Calculations on an O atom (bonded to 3 Ga; 3.82 Å from the defect) at interstitial H (charge -1; as a hydroxyl; nearest metals Zn at 2.5 Å, Ga at 2.5 Å, Zn at 2.6 Å, Ga at 2.8 Å and Ga at 3.0 Å) in amorphous Ga-Zn oxide (Ga:Zn = 5:1) with HSE06 on r²SCAN geometries (remark: such values missed their lab check; a learned potential made the glass; metals trap two of the electrons) yield a quadrupole coupling C_Q of ¹⁷O of 6.49 MHz. With r²SCAN, we obtain for an O atom (bonded to 3 In; 2.43 Å from the defect) at interstitial H (charge +1; as a hydroxyl; nearest metals Zn at 2.4 Å, In at 2.7 Å, In at 2.8 Å, In at 3.0 Å and In at 3.5 Å) in amorphous In-Zn-O with In:Zn = 5:1 (remark: such values missed their lab check; a learned potential made the glass) a quadrupole coupling C_Q of ¹⁷O of 2.39 MHz and a field-gradient asymmetry η of 0.79. Calculations on an O atom (bonded to 1 In, 2 Ga and 1 Zn; 3.31 Å from the defect) at an O vacancy with one H 3.9 Å away (charge -1; as H on metal; the missing O was bonded to 2 Ga and 1 Zn; the metals nearest to the vacant site are Zn at 1.2 Å, Ga at 1.8 Å, Ga at 2.2 Å, Zn at 3.1 Å and Zn at 3.6 Å) in amorphous indium gallium zinc oxide with an atomic ratio of In:Ga:Zn = 1:3:2 with r²SCAN (remark: such values missed their lab check; a learned potential made the glass; metals trap two of the electrons, and in HSE06 such forms are almost never as stable as charge +1; includes a lasting rearrangement of the glass) yield a quadrupole coupling C_Q of ¹⁷O of 2.85 MHz and a field-gradient asymmetry η of 0.75. Calculations on an O atom (bonded to 4 In at 2.12 to 2.36 Å) in amorphous In2O3 (defect-free, quenched sample 6) with r²SCAN with semicore states (remark: such values missed their lab check; a learned potential made the glass) yield a quadrupole coupling C_Q of ¹⁷O of 1.67 MHz.